Relaxed structures from a DFT study of Sn on P's site in GaP (F-43m)

They can include metastable forms and reference structures, such as a clean host or a free molecule. Learned potentials proposed many of the starting structures, and made any amorphous part.

A periodic cell (Ga108P107Sn, charge -1), relaxed in HSE06:
216
Lattice="0 0 16.3558 0 16.3559 0 -16.3559 0 0" pbc="T T T"
Ga -10.905 0 0.001
Ga -13.633 2.726 0
Ga -10.901 5.454 0
Ga -13.628 8.18 0.001
Ga -10.912 10.913 0.001
Ga -5.452 10.902 0
Ga 0.001 10.907 0.001
Ga -13.621 13.622 0.001
Ga -8.179 13.629 0.001
Ga -2.725 13.634 0
Ga -2.643 2.644 0.082
Ga -5.535 5.536 0.084
P -4.077 1.321 1.405
P -14.989 1.359 1.367
P -9.541 1.365 1.361
P -12.267 4.09 1.362
P -6.859 4.102 1.406
P -1.32 4.078 1.404
P -14.992 6.815 1.361
P -9.545 6.821 1.367
P -4.101 6.86 1.406
P -12.267 9.544 1.365
P -6.82 9.546 1.367
P -1.363 9.542 1.361
P -14.99 12.268 1.365
P -9.543 12.268 1.365
P -4.089 12.268 1.362
P -12.266 14.992 1.365
P -6.814 14.993 1.361
P -1.358 14.99 1.367
Ga -13.628 0 2.726
Ga -8.176 0.002 2.723
Ga -10.905 2.725 2.726
Ga -5.45 2.729 2.715
Ga -13.628 5.455 2.726
Ga -2.728 5.451 2.715
Ga -10.905 8.18 2.727
Ga -0.001 8.177 2.723
Ga -13.63 10.904 2.726
Ga -8.179 10.907 2.727
Ga -2.723 10.907 2.726
Ga -10.903 13.632 2.726
Ga -5.454 13.629 2.726
Ga 0.001 13.629 2.726
Ga -16.327 2.732 2.753
Ga -8.207 5.448 2.755
Ga -5.447 8.208 2.755
Ga -2.731 16.328 2.753
P -12.267 1.361 4.09
P -6.814 1.365 4.088
P -1.358 1.359 4.092
P -14.971 4.093 4.11
P -9.563 4.086 4.11
P -4.089 4.09 4.087
P -12.267 6.819 4.09
P -6.82 6.821 4.093
P -1.364 6.815 4.088
P -14.993 9.541 4.087
P -9.542 9.543 4.089
P -4.085 9.564 4.11
P -12.267 12.268 4.089
P -6.818 12.268 4.09
P -1.359 12.268 4.09
P -14.992 14.993 4.089
P -9.54 14.994 4.087
P -4.092 14.972 4.11
Ga -10.903 -0.001 5.45
Ga -2.725 2.726 5.448
Ga -5.452 5.454 5.449
Ga -16.354 10.904 5.45
Ga -5.454 0 5.452
Ga 0.001 0 5.452
Ga -13.621 2.725 5.459
Ga -8.179 2.725 5.453
Ga -10.912 5.456 5.46
Ga 0.001 5.455 5.452
Ga -13.63 8.181 5.45
Ga -8.179 8.18 5.453
Ga -2.723 8.18 5.453
Ga -10.904 10.905 5.451
Ga -5.454 10.914 5.46
Ga -13.63 13.631 5.451
Ga -8.179 13.631 5.45
Ga -2.723 13.622 5.459
P -14.99 1.361 6.814
P -9.543 1.36 6.813
P -4.089 1.363 6.814
P -12.267 4.09 6.814
P -6.815 4.09 6.814
P -1.362 4.09 6.814
P -14.99 6.819 6.813
P -9.543 6.819 6.815
P -4.088 6.816 6.814
P -12.266 9.543 6.814
P -6.818 9.544 6.815
P -1.359 9.544 6.813
P -14.992 12.268 6.814
P -9.541 12.268 6.814
P -4.088 12.268 6.814
P -12.267 14.993 6.814
P -6.818 14.991 6.813
P -1.359 14.992 6.814
Ga -13.63 -0.001 8.177
Ga -8.179 -0.001 8.175
Ga -2.723 0 8.175
Ga -10.912 2.725 8.168
Ga -5.452 2.726 8.18
Ga 0.001 2.725 8.175
Ga -13.62 5.456 8.168
Ga -8.178 5.455 8.176
Ga -2.724 5.454 8.18
Ga -16.354 8.18 8.175
Ga -10.902 8.18 8.178
Ga -5.453 8.179 8.176
Ga -13.629 10.905 8.177
Ga -8.179 10.904 8.178
Ga -2.723 10.914 8.168
Ga -16.354 13.632 8.178
Ga -10.904 13.63 8.177
Ga -5.454 13.622 8.168
P -12.267 1.361 9.537
P -6.82 1.359 9.535
P -1.363 1.365 9.539
P -14.97 4.086 9.517
P -9.562 4.093 9.518
P -4.088 4.09 9.54
P -12.265 6.819 9.538
P -6.813 6.814 9.54
P -1.357 6.821 9.535
P -14.991 9.543 9.539
P -9.539 9.541 9.541
P -4.091 9.564 9.518
P -12.266 12.268 9.539
P -6.818 12.267 9.538
P -1.359 12.268 9.537
P -14.993 14.994 9.54
P -9.542 14.992 9.539
P -4.085 14.971 9.517
Ga -10.905 -0.001 10.901
Ga -0.001 0.003 10.904
Ga -13.628 2.725 10.902
Ga -8.206 2.731 10.874
Ga -2.728 2.729 10.912
Ga -16.325 5.448 10.873
Ga -5.448 5.45 10.913
Ga -10.904 5.455 10.902
Ga -13.627 8.18 10.901
Ga -8.175 8.176 10.905
Ga -2.73 8.208 10.874
Ga -16.354 10.907 10.901
Ga -10.902 10.904 10.901
Ga -5.453 10.906 10.902
Ga -13.63 13.631 10.901
Ga -8.179 13.628 10.901
Ga -2.723 13.629 10.902
Ga -5.447 16.327 10.873
P -4.101 1.32 12.221
P -6.857 4.077 12.223
P -1.318 4.102 12.221
P -4.076 6.858 12.223
P -14.992 1.365 12.267
P -9.545 1.358 12.261
P -12.266 4.09 12.265
P -14.988 6.821 12.261
P -9.54 6.814 12.267
P -12.266 9.544 12.263
P -6.813 9.541 12.267
P -1.357 9.546 12.261
P -14.99 12.268 12.262
P -9.543 12.267 12.263
P -4.088 12.268 12.265
P -12.267 14.991 12.263
P -6.82 14.989 12.261
P -1.364 14.993 12.267
Ga -5.535 2.641 13.546
Ga -2.64 5.536 13.545
Ga -13.628 0 13.627
Ga -2.728 0.01 13.631
Ga -10.901 2.726 13.628
Ga -0.009 2.729 13.631
Ga -8.167 5.45 13.632
Ga -13.632 5.454 13.628
Ga -16.325 8.209 13.633
Ga -10.904 8.179 13.627
Ga -5.448 8.168 13.632
Ga -13.62 10.914 13.626
Ga -8.178 10.906 13.627
Ga -2.724 10.902 13.628
Ga -10.912 13.622 13.626
Ga -5.452 13.633 13.628
Ga 0.001 13.629 13.627
Ga -8.207 16.327 13.633
P -6.859 1.32 14.98
P -1.32 1.321 15.003
P -12.267 1.363 14.992
P -14.993 4.09 14.991
P -9.54 4.09 14.992
Sn -4.09 4.091 14.99
P -12.266 6.816 14.992
P -6.857 6.858 15.005
P -1.318 6.86 14.979
P -4.088 9.541 14.992
P -14.97 9.564 14.995
P -9.562 9.564 14.989
P -12.267 12.268 14.992
P -6.815 12.268 14.992
P -1.362 12.268 14.992
P -14.971 14.972 14.989
P -9.563 14.971 14.995
P -4.089 14.994 14.991
Ga -16.327 16.328 16.35
Ga -5.45 0.01 16.352
Ga -8.168 2.729 16.353
Ga -0.009 5.451 16.352
Ga -8.206 8.207 16.35
Ga -2.728 8.169 16.353
